Calculated properties

At the PET-OMat-S (machine-learned potential) level, Hf₄Ir₂Co (R3̄m, rhombohedral) shows a heat of formation of -0.69 eV/atom.
At the RPA@r2SCAN level, ZnAl₂C (R3̄m, rhombohedral) shows a heat of formation of 0.03 eV/atom.
According to MACE-MPA-0 (machine-learned potential), In₂Sc₃Ga₂P₇ (I4mm, tetragonal) has a heat of formation of -0.57 eV/atom.
According to PET-OMAD-S (machine-learned potential), Ag₂HgSiS₃Te (Cm, monoclinic) has a heat of formation of -0.27 eV/atom.